Calculated properties

Within HSE06-D3(BJ)//r2SCAN+rVV10, the etch step (*O)2SiF2 + Cl(g) → (*O)SiClF2 + *O• (Cl• breaking the Si-O back bond, from the Si side) on low-temperature quartz SiO2(0001) with 9.7 F per nm² (surface unit cell of 1.44 nm²) (remark: this method missed its lab check on barriers; semilocal DFT tends to lower or remove radicals' barriers) is found to have an activation energy Ea, referenced to the adsorbed state of 1.65 eV, a transition-state energy relative to the final state, ETS − EFS of 0.32 eV and a max_(i<j) (Ej − Ei) along the reaction path of 1.65 eV. Within PBEsol, gallium atoms randomly occupying aluminum lattice sites in CuAl2 (I4/mcm) (9% of Al sites, equivalent to 6.2 per 100 total lattice sites) is found to have an RMS atomic displacement from lattice sites of 0.02 angstrom and an ε₁,max over all cells, relative to the perfect crystal at equal volume, ±2 points of 0.8 %. Within rev-vdW-DF2, an ordered monolayer of the thiol C4H10S (R-SH → RS* + ½ H2, R = butyl) on bare TiC(100) (4.29 molecules per nm², 2 per cell) is found to have a count of tail torsion angles in the gauche state of 0 per cell, an average number of bonds formed with the substrate of 4 per molecule, an average distance from the adsorbate's S to the surface C atoms it is bonded to of 1.79 angstrom and an average distance from the adsorbate's S to the surface Ti atoms it is bonded to of 2.81 angstrom. a shorted capacitor of wurtzite AlN (0001) between Ru(0001) electrodes (8 cation planes thick, hcp Ru strained to fit the film, abrupt single-domain model, with 1 N added for each outermost cation at its top interface, polarized toward the top interface) was studied in RPBE on r2SCAN+rVV10 geometries (remark: not checked against measurements), where its internal electric field along the film normal (positive along the polarization) equals 0.6 MV/cm. Si3N4 (P31c) (α-Si3N4-type, shear system (11-20)[0001], remaining stresses relaxed to zero) was studied in r²SCAN (remark: the indices depend on the axes' setting, which may be turned 180° about c from the usual one), where its shear-induced dilatation at 1.4% shear strain equals 0.0 %, its shear-induced dilatation at 3.5% shear strain equals 0.0 %, its shear-induced dilatation at 7% shear strain equals -0.1 %, its shear-induced dilatation at 10.5% shear strain equals -0.2 %, its shear-induced dilatation at 14% shear strain equals -0.4 % and its shear-induced dilatation at 17.5% shear strain equals -0.6 %. Within r2SCAN+rVV10, the P21/c monoclinic phase of HfO2 with Al dopants on 9.38% of cation sites and V co-dopants on 9.38% (zero external stress, random alloy modelled by one Hf26Al3V3O64 SQS) (remark: not checked against measurements) is found to have a Hill bulk modulus, BH of 203 GPa and a shear modulus (Voigt–Reuss–Hill average) of 88 GPa. Within r2SCAN+rVV10, the band of the bend of OH bonded to Ga and In (the 2nd highest in wavenumber of 3 such; one mode per cell) at the reacting site after the step O-H* + AlMe3 → O-AlMe2* + CH4 on amorphous InGaZnO4 with 6.9 OH/nm² (1.2 nm² supercell) (remark: such values missed their lab check in r2SCAN+rVV10; one small patch, and a learned potential made the glass; the product may have lower forms) is found to have a band position (harmonic approximation) of 822 1/cm and an ω_harm (D in place of H) of 657 1/cm. Within r²SCAN, interstitial oxygen at the basal 30° Shockley partial with an carbon core in SiC (P6_3mc) (4H polytype, Burgers vector 1/3⟨1-100⟩, line along ⟨11-20⟩, glide plane (0001), core structure: glide set, with its core atoms paired along the line, one defect per 12.3 Å of line) (remark: not checked against measurements) is found to have a core-site defect level (+2/+1) above bulk Ev of 0.84 eV, a core-site defect level (+1/0) above bulk Ev of 0.94 eV, a core-site defect level (0/-2) above bulk Ev of 1.58 eV and a bulk defect level (0/-2) above Ev of 2.03 eV. Within optB88-vdW//rev-vdW-DF2, the surface step TiBr4* + Al* → TiBr3* + AlBr* on the Al-terminated Al3Ti(110) surface carrying 17.1 preadsorbed Al per nm² (1.4 nm² surface supercell) (remark: the same calculation in rev-vdW-DF2 missed its lab check on clean surfaces' barriers; the surface itself rearranges; the layer rearranges into a higher form than its reference, and a lower one may exist; the path may rise further; only an estimate, as no saddle converged) is found to have a ΔE‡ from the separately adsorbed reactants of 0.34 eV. A pair of substitutional titanium (replacing rhodium) and interstitial oxygen atoms in Rh (Fm-3m) (supercell with 108 lattice sites) was studied in r²SCAN (remark: not checked against measurements; the interaction reaches far, so further shells and periodic images may matter; only an order of magnitude, with no vibrational entropy), where its equilibrium log₁₀[c_pair/(c1 c2)] in dilute solution at 100 °C (c1 and c2 for unpaired atoms, all concentrations per host atom) equals 11.8 and its equilibrium log₁₀[c_pair/(c1 c2)] in dilute solution at 400 °C (c1 and c2 for unpaired atoms, all concentrations per host atom) equals 6.8. HfS2(P-3m1):Cl_S 5.56%, 1.7×10²¹ cm⁻³ (layered bulk, neutral dopants in a periodic supercell, undoped r2SCAN+rVV10 lattice parameters, without SOC) was studied in LAK on r2SCAN+rVV10 geometries (remark: the same calculation in HSE06 missed its lab check), where its calculated change in Eg with doping (host-like valence edge to host-like conduction edge) equals 0.122 eV. Within HSE06, the complex formed by gallium at a substitutional site and an interstitial manganese atom in c-Si (charge 0, spin 2, about Cs symmetry, nucleus: Si with 3 Si at 2.34 to 2.39 Å, 1 Ga at 2.45 Å and 1 Mn at 2.77 Å, 2.77 Å from the atom with the most spin) (remark: the isotropic part lacks core polarization) is found to have an eigenvalue of A(²⁹Si) closest to zero of -5.36 MHz, a ²⁹Si principal hyperfine coupling constant (intermediate in magnitude) of -5.46 MHz and a largest-magnitude principal value of the ²⁹Si hyperfine tensor of -7.83 MHz.